First-principles data

1. outward diffusion of F at the Si-terminated IrSi(011) surface, axes b < a < c, the most weakly bound atom of an adsorbed layer of 5.1 F atoms/nm² (4 per cell), with the others left on the surface, from its most stable site up to 2.15 Å deep to that on the surface: BEEF-vdW + harmonic transition-state theory on rescaled rev-vdW-DF2 geometries and vibrations (remark: not checked against measurements; a host atom moved far off its site; a lower route may have been missed) log10 of the rate constant in s⁻¹ (200 °C) -4.6, log10 of the rate constant in s⁻¹ (300 °C) -1.6, log10 of the rate constant in s⁻¹ (400 °C) 0.5
2. amorphous In-Ga mixed oxide with a molar In-to-Ga ratio of 3:1, In atom (bonded to 5 O; to 6 O without the defect; 2.51 Å from the defect) at an O vacancy (charge +2; the missing O was bonded to 4 In; nearest metals In at 2.5 Å, In at 2.6 Å, In at 2.7 Å, In at 2.8 Å and Ga at 2.9 Å): DFT (r2SCAN) (remark: not checked against measurements; a learned potential made the glass; without the cell's charged background, about 0.2 eV higher per unit of positive charge; with the core hole its sign may differ) initial-state In 1s binding-energy shift (relative to its element's mean in the defect-free film) 0.16 eV, initial-state In 1s binding-energy shift (relative to the same atom without the defect) 0.31 eV
3. α-cristobalite SiO₂(101) surface with 4.9 single silanol groups per nm², band of the bend of OH bonded to Si (mixed with the Si-O stretch of OH bonded to Si; 2 modes per cell) at the reacting site before the step O-HfBr3* + NH3 → O-HfBr2(NH2)* + HBr (earlier: HfBr4 binds at O-H and loses Br as HBr), slab model with a cell area of 1.6 nm²: r2SCAN+rVV10 share of the named motion in the band 68 %
4. fluorinated m-HfO₂(001) with 7.6 bridging F/nm², F atom (in F5Mo; bonded to Mo; F-Mo 1.81 Å; one of 3 alike) of reacted MoF6 (split into F5Mo (on Hf and O) and F (on Hf)), 0.95 nm⁻² coverage: HSE06 ΔSCF on r2SCAN+rVV10 geometries (remark: its lab check passed, but had no case like this; one of several forms of this termination; the surface is metastable, as it has a lower form; other products may be lower; less sure, as electrons probably drifted into a level that the hole pulls down) core-level F 1s binding energy (from the vacuum level of the adsorbate-free surface, calibrated to one measured line) 691.77 eV
5. C (Fd-3m), Pd on C's site, charge +1, spin 1/2, about C3v symmetry, nucleus: Pd with 12 C at 1.85 to 2.56 Å, part of the defect, 1.86 Å from the atom with the most spin: DD-PBE0 on HSE06 geometries net spin on the atom (in its Voronoi cell) 0.200 electrons
6. vitreous WO₃, one Ar atom, in the limiting constriction of one cell, whose centre lies 2.71 Å from the nearest atom of the undistorted network, shortest contact 2.97 Å for Ar···O: r2SCAN on r2SCAN+rVV10 geometries (remark: not checked against measurements; a learned potential made the glass; its cells are open ones, with large voids; a lower path may be missing; the top is approximate, as no saddle converged) barrier to permeation (highest point of the easiest path through the glass, relative to the free gas) 0.04 eV, barrier to diffusion (highest point of the easiest path through the glass, relative to the lowest site) 0.14 eV
7. BeTe (F4̄3m), stretched along [111], otherwise unconstrained: RPBE true tensile stress (at 13.8% tensile strain) 8.42 GPa, true tensile stress (at 15% tensile strain) 8.11 GPa
8. isolated Ge adatom on Mg(0001): DFT-PBEsol (remark: not checked against measurements) adsorption energy from the free atom (negative if bound) -3.413 eV